Calculated properties

At the DFT (r2SCAN) level, the (100) face of Li2BaMo2O8 (lithium barium molybdenum oxide) (space group No. 15) shows a VBM depth below vacuum of 7.3 eV. At the DFT (r2SCAN) level, the ScSbO4(100) surface (space group No. 109) shows a VBM depth below vacuum of 7.6 eV. According to r²SCAN+U, the (001) face of KMn2FeO6 (potassium manganese iron oxide) (space group No. 12) has a VBM depth below vacuum of 3.5 eV. At the r²SCAN+rVV10 level, the (100) face of V2WO8 (vanadium tungsten oxide) (space group No. 35) shows a VBM depth below vacuum of 8.6 eV. According to r²SCAN+rVV10, the (11-20) face of Mg5Zn2Se7 (magnesium zinc selenide) (space group No. 156) has a VBM depth below vacuum of 4.8 eV. According to DFT (r2SCAN), the (01-12) face of LuCuO2 (lutetium copper oxide) (space group No. 166) has a VBM depth below vacuum of 4.7 eV. At the r²SCAN+rVV10 level, the (001) surface of BaCu2O4 (space group I41/a) shows a VBM depth below vacuum of 4.9 eV. According to r²SCAN+rVV10, the (001) face of Ga2Te5 (digallium pentatelluride) (space group No. 14) has a VBM depth below vacuum of 5.1 eV. At the DFT (r2SCAN) level, the (100) face of CuAgP4 (copper silver phosphide) (space group No. 4) shows a VBM depth below vacuum of 4.2 eV. According to r²SCAN+rVV10, the Ga2TeSe2(130) surface (space group No. 44) has a VBM depth below vacuum of 5.8 eV. At the DFT (r2SCAN) level, the (0001) surface of Cs2Sn2O3 (space group R-3m) shows a VBM depth below vacuum of 2.6 eV. According to r²SCAN+rVV10, the (116) face of InAl2BiSb2 (indium aluminum bismuth antimonide) (space group No. 115) has a VBM depth below vacuum of 4.8 eV.